Calculated properties

ZnRh2Se4 (C2/m) / DFT-PBEsol / formation energy: -0.4 eV/atom
post-perovskite MgSiO3, under uniaxial strain of +2.4% in the [100] direction / r2SCAN+D3(BJ) / mean electron effective mass: 0.39 m_e
trigonal RuIr2Si2 (P-3m1) / PET-OMat-S (machine-learned potential) / volume: 14 Å³/atom
monoclinic KRbCd2Ru2Cl12 (C2) / DFT-PBEsol / volume: 28 Å³/atom
monoclinic TiPt2S5Se (Cm) / rev-vdW-DF2 / volume: 19 Å³/atom
tetragonal YFe2Ge2 (I4/mmm) / r2SCAN+SOC / net magnetic moment: 1.0 μB/atom
tetragonal LiAgPbN2 (P-4m2) / hybrid DFT (HSE06) / calculated band gap: 0.0 eV
Ti8Fe6IrPt (I4/mmm), -1% biaxial strain in the (110) plane / DFT (r2SCAN) / strain normal to the (110) plane: 0.840 %